When tetragonal Co₂Ni₃Cu₂ [I4mm] is calculated with DFT-r2SCAN, the DOS near E_F (about ±0.4 eV) is 0.783 states/eV per atom, the spin polarization near the Fermi level is -62.70 % and the largest local spin magnetic moment μ_spin is 1.977 μ_B.
When Cr15Sb [Cm] (middle pair) is calculated with r²SCAN+rVV10, the DOS near E_F (about ±0.4 eV) is 0.893 states/eV per atom.
We ran DFT-PBEsol on neutral interstitial Sb in trigonal SnSb₁₁ [P3m1] (48-atom host supercell) and found that its DOS near E_F (about ±0.4 eV) is 0.389 states/eV per atom.
When a neutral Se vacancy (site 1 of 3) in monoclinic Y₆BiSe₅ [C2/m] (36-atom host supercell) is calculated with HSE03, the DOS near E_F (about ±0.4 eV) is 0.439 states/eV per atom.